formula, symmetry, functional, result
HfRuGa, "P-62m, no. 189", r2SCAN meta-GGA, field gradient Vzz (Hf) 8.05 ×10²¹ V/m²; field gradient's asymmetry (Hf) 0.40; quadrupole coupling size (Hf) 656 MHz; highest NQR line (Hf) 138 MHz; field gradient Vzz (Ga) 4.98 ×10²¹ V/m²; field gradient's asymmetry (Ga) 0.45
Ba₂Rh₄Si₅, "Cmcm, no. 63", r2SCAN meta-GGA, field gradient Vzz (Ba) 17.2 ×10²¹ V/m²; field gradient's asymmetry (Ba) 0.17; quadrupole coupling size (Ba) 98.4 MHz; highest NQR line (Ba) 49.4 MHz
Y2Ru3IrGe4, P-4m2, r2SCAN meta-GGA, field gradient Vzz (Y) -7.90 ×10²¹ V/m²; field gradient's asymmetry (Y) 0.02
BaBe2Si2O7, Pmn21, r2SCAN meta-GGA, field gradient Vzz (Ba) -3.94 ×10²¹ V/m²; field gradient's asymmetry (Ba) 0.46; quadrupole coupling size (Ba) 22.5 MHz; highest NQR line (Ba) 11.6 MHz; field gradient Vzz (Be) -0.23 ×10²¹ V/m²; field gradient's asymmetry (Be) 0.48
NaCa₅O₆, "C2/m, no. 12", r2SCAN meta-GGA, field gradient Vzz (Na) 0.08 ×10²¹ V/m²; field gradient's asymmetry (Na) 0.38; quadrupole coupling size (Na) 0.211 MHz; highest NQR line (Na) 0.108 MHz
Hf6PdSb2, P-62m, r2SCAN meta-GGA, field gradient Vzz (Pd) 13.6 ×10²¹ V/m²; field gradient's asymmetry (Pd) 0.00; quadrupole coupling size (Pd) 217 MHz; highest NQR line (Pd) 65.0 MHz; field gradient Vzz (Sb) -0.73 ×10²¹ V/m²; field gradient's asymmetry (Sb) 0.00
Ba3InCmS6, R-3c, r2SCAN+rVV10, field gradient Vzz (Ba) 4.51 ×10²¹ V/m²; field gradient's asymmetry (Ba) 0.14; quadrupole coupling size (Ba) 25.7 MHz; highest NQR line (Ba) 12.9 MHz; field gradient Vzz (In) -1.75 ×10²¹ V/m²; field gradient's asymmetry (In) 0.00
AgRh₂S₄, "Fd-3m, no. 227", r2SCAN meta-GGA, field gradient Vzz (Ag) 0.00 ×10²¹ V/m²; field gradient Vzz (Rh) -3.77 ×10²¹ V/m²; field gradient's asymmetry (Rh) 0.00; field gradient Vzz (S) -0.44 ×10²¹ V/m²; field gradient's asymmetry (S) 0.00; quadrupole coupling size (S) 0.744 MHz
Ti₄Mn, "I4/m, no. 87", r2SCAN meta-GGA, field gradient Vzz (Ti) 1.22 ×10²¹ V/m²; field gradient's asymmetry (Ti) 0.49; quadrupole coupling size (Ti) 7.30 MHz; highest NQR line (Ti) 1.53 MHz; field gradient Vzz (Mn) -0.91 ×10²¹ V/m²; field gradient's asymmetry (Mn) 0.00
Na₂Tl(CO₃)(PO₄), "P2₁/m, no. 11", r2SCAN meta-GGA, field gradient Vzz (C) 3.05 ×10²¹ V/m²; field gradient's asymmetry (C) 0.41; field gradient Vzz (P) 1.04 ×10²¹ V/m²; field gradient's asymmetry (P) 0.74
CsK₂NbO₄, "I-42m, no. 121", r2SCAN meta-GGA, field gradient Vzz (Cs) -5.04 ×10²¹ V/m²; field gradient's asymmetry (Cs) 0.00; quadrupole coupling size (Cs) 0.418 MHz; highest NQR line (Cs) 0.090 MHz; field gradient Vzz (K) 4.38 ×10²¹ V/m²; field gradient's asymmetry (K) 0.00
Zr₂CoIr₃Si₄, "P-4m2, no. 115", r2SCAN meta-GGA, field gradient Vzz (Zr) 6.54 ×10²¹ V/m²; field gradient's asymmetry (Zr) 0.07; quadrupole coupling size (Zr) 27.8 MHz; highest NQR line (Zr) 8.34 MHz; field gradient Vzz (Co) -3.12 ×10²¹ V/m²; field gradient's asymmetry (Co) 0.00